First-principles data

| Compound | Space group | Theory | Result |
|---|---|---|---|
| monoclinic Ba$_2$YTaO$_6$ | C2/m | r²SCAN | number of electrons in occupied 5p states per Ba atom 5.9; occupied Ba 5p band centre relative to the VBM -10.63 eV; number of electrons in occupied 4d states per Y atom 1.3; occupied Y 4d band centre relative to the VBM -2.32 eV; number of electrons in occupied 5d states per Ta atom 2.4; occupied Ta 5d band centre relative to the VBM -3.10 eV |
| SrGeN2 | I-42d | r²SCAN | stiffness coefficient c$_{11}$ 277 GPa; stiffness coefficient c$_{12}$ 73.8 GPa; stiffness coefficient c$_{13}$ 86.9 GPa; stiffness coefficient c$_{33}$ 121 GPa; stiffness coefficient c$_{44}$ 78.8 GPa; stiffness coefficient c$_{66}$ 39.3 GPa |